| Compound | Space group | System | Theory | Remark | Result |
|---|---|---|---|---|---|
| FeB2 | P6/mmm | - | PBEsol | - | net spin moment 0.21 μB per atom |
| potassium thallium tantalum selenide KTl₂TaSe₄ | #121 | on the lattice of RbTl2TaSe4 | HSE06 | - | calculated direct gap Eg,dir 2.912 eV; directionally averaged hole effective mass (harmonic mean) 0.529 m_0 |
| lead magnesium sulfide PbMg₂S₃ | #156 | - | vdW-DF | - | formation energy -1.33 eV atom⁻¹ |
| intermetallic NiAg₂ | #12 | at 16 GPa | WC | - | net spin moment 0.04 μB per atom |
| intermetallic TiFe₃ | #221 | - | MACE-MPA-0 (machine-learned potential) | - | formation energy -0.11 eV atom⁻¹ |
| hafnium zirconium titanium selenide Hf₂ZrTiSe₈ | #3 | -1.6% biaxial strain in the (100) plane | r2SCAN+D3(BJ) | - | E(ε) − E(0) 6.283 meV/atom; average in-plane stress (σxx + σyy)/2 (tensile > 0) -2.502 GPa |
| Mn2Fe3Ni2 | I4mm | - | r2SCAN | doubtful | spin polarization near EF -13.47 %; maximum local spin moment 3.031 Bohr magnetons |
| scandium gallium aluminum nitride Sc₃GaAl₂N₆ | #8 | -1.6% uniaxial strain along [001] | PBEsol | - | mean atomic volume 11.9 Å³/atom |